Calculated properties

With PET-OMat-S (machine-learned potential), we obtain for tetragonal Nb₄VRh₅ (P4/mmm) (-1.5% biaxial strain in the (001) plane) a ΔE vs. the undeformed cell of 6.181 meV atom⁻¹ and a ⟨σ∥⟩ (tension positive) of -4.413 GPa. With LDA, we obtain for HfTi2N2 (Immm) (remark: doubtful: it includes the strain energy of another functional's geometry) a formation energy from the elements of -1.90 eV/atom. Calculations on trigonal Sn₂HfSSe₅ (P3m1) with rVV10 yield a directionally averaged hole effective mass (harmonic mean) of 0.642 m_e. Calculations on rhombohedral Zn₃InGaSe₆ (R3) with r²SCAN yield a formation energy from the elements of -0.77 eV/atom.